## AlP (I4mm)
DFT-PBEsol results
lowest optical phonon at the zone centre (negative if imaginary): 289.2 cm⁻¹

## CeAu2Mg (No. 225)
DFT (LDA) results
remark: doubtful: it includes the strain energy of another functional's geometry
formation energy: -0.59 eV/atom